Calculated properties

a collision-limit estimate on ωB97M-V//PBE0-D3(BJ) gives the gas-phase reaction Ni(CO)3(N2) → Ni(CO)2(N2) + CO (remark: not checked against measurements; unsure, as CCSD(T) disagrees) an upper limit of log10 k∞ (k∞ in s⁻¹) at 200 °C of 7.7, an upper limit of log10 k∞ (k∞ in s⁻¹) at 300 °C of 9.5 and an upper limit of log10 k∞ (k∞ in s⁻¹) at 400 °C of 10.8.
ωB97X-D3(BJ) gives gaseous CoOF2⁻ (quintet, anion of: difluorooxocobalt) a ZPE correction of 0.153 eV.
r2SCAN+rVV10//rev-vdW-DF2 gives decomposition of adsorbed CNC to adsorbed CN and adsorbed atomic carbon on the Co(0001) surface (remark: not checked against measurements) a reaction energy relative to isolated adsorbed species, without coadsorbate interactions of -0.75 eV.
rev-vdW-DF2 gives AlH(CH$_3$)I* → AlH(CH$_3$)* + I* on the Al-terminated Al$_3$Ta(110) surface an Al-I bond length in the transition state (breaking bond) of 3.25 Å, a transition-state imaginary-mode wavenumber with immobile slab atoms, sign dropped of 28 cm^-1, a net adsorbate charge at the transition state from Bader analysis of -0.93 e and a zero-point energy contribution to the forward activation barrier of 0.00 eV.
CCSD(T)//ωB97X-D3(BJ) gives dissociative electron attachment to gas-phase SiHF yielding H⁻ and SiF (remark: not checked against measurements) an E$_{th}$ (thermochemical, 0 K) of 2.44 eV.
r2SCAN predicts that an O atom (bonded to 4 Zn; 3.24 Å from the defect) at an O vacancy holding two H (charge +2; as one H on metal and a hydroxyl; the missing O was bonded to 1 Ga and 3 Zn; nearest metals Ga at 1.8 Å, Zn at 2.1 Å, Zn at 2.3 Å, Zn at 2.8 Å and Zn at 3.3 Å) in amorphous 1:3:6 indium-gallium-zinc oxide (remark: not checked against measurements; a learned potential made the glass; the structure isn't a minimum in HSE06; without the cell's charged background, about 0.2 eV higher per unit of positive charge; with the core hole its sign may differ) has an O 1s binding energy shift without final-state effects, relative to the O average in the defect-free film of 0.21 eV and an O 1s binding energy shift in the initial-state approximation, relative to the same atom without the defect of 0.46 eV.
HSE06-D3(BJ)//r2SCAN+rVV10 gives the reaction H* + H* → H2(g) (recombinative desorption) at the two atoms of the upper terrace's last dimer (Si-H and Si-H) on otherwise uncovered (2×1) Si(001) with SB steps in the rebonded configuration (surface supercell of 4.73 nm²) (remark: r2SCAN+rVV10 missed its lab check on barriers; the steps were kept buckled, though a level form with spins is lower in some methods) a forward activation energy of 2.40 eV and a backward barrier from the adsorbed products of 0.48 eV.
RPBE//rev-vdW-DF2 predicts that MoH* + * → Mo* + H* on Mo(321), with * a surface site has an activation energy from the adsorbed reactant of 0.13 eV.